rMS-RPBEl predicts that MnRb2CsO4 (I-42m) has a calculated band gap Eg of 2.09 eV.

hybrid DFT (HSE06) predicts that cobalt oxyfluoride (P4_12_12) (remark: not the ground state) has a net spin moment of 0.67 Bohr magnetons per atom.

DFT (r2SCAN) gives Mn4YBaP4 (P4/mmm) (under 3 GPa) a net spin moment of 0.79 Bohr magnetons per atom.

PBEsol+D3 gives SrGeF (R-3m) (+2.25% shear deformation between [1-100] and [11-20]) a calculated band gap Eg of 0.65 eV.